{"formula": "tetragonal perovskite TiPbO3", "case": "neutral vacant O site (Va_O) (1-fold site), 30-atom host supercell", "xc": "GGA-PBEsol", "average outward relaxation of the first-neighbor shell around the defect [Å]": 0.418, "maximum atomic displacement in the host lattice [Å]": 0.544}
{"formula": "Ru", "case": "film with its surfaces parallel to the (0001) planes, thickness ≈ 9 Å, Mo substituted for the outermost Ru", "xc": "GGA-PBE", "average nearest-neighbour interatomic distance [Å]": 2.644, "thickness excluding van der Waals radii [Å]": 6.506, "nearest-neighbour distance from a substitution site to the rest of the slab [Å]": 2.644}
{"formula": "rhombohedral Sb(0001)", "sg": "R-3m, #166", "case": "d_slab = 14.7 Å", "xc": "PBEsol+SOC", "remark": "doubtful", "electronic density of states near the Fermi level (within about 0.2 eV) [states/eV per atom]": 0.128}
{"formula": "NbWReS6", "sg": "Cm", "xc": "PBE+D3(BJ)", "remark": "doubtful", "electron effective mass [m_0]": 1.53}
{"formula": "monoclinic ZrHf5N6", "sg": "P2/m, #10", "case": "C-for-N substitution (C_N) (site 1 of 4), 16.7% C-doped", "xc": "GGA-PBE", "electronic density of states near the Fermi level (within about 0.4 eV) [states/eV per atom]": 0.276}
{"formula": "orthorhombic CoAs(001)", "sg": "Pnma, #62", "case": "d_slab = 11.7 Å", "xc": "GGA-PBE", "electronic density of states near the Fermi level (within about 0.2 eV) [states/eV per atom]": 0.488, "largest atomic spin magnetic moment [μB]": 0.001}
{"formula": "trigonal ordered Hf0.5Zr0.5S0.5Se1.5", "sg": "P3m1, #156", "case": "neutral vacant S site (Va_S), biaxially strained by +0.75% in the (0001) plane, cell of 24 atoms", "xc": "GGA-PBE", "remark": "doubtful: the moment doesn't fit the electron count, so bands are partly filled on this k-mesh", "total spin moment ms of the cell [μB]": 1.021, "largest atomic spin magnetic moment [μB]": 0.322}
{"formula": "tetragonal CuLaOS", "sg": "P4/nmm, #129", "case": "Se-for-S substitution (Se_S), site fraction 1/8", "xc": "GGA-PBEsol", "ΔE_sub [eV]": 0.27}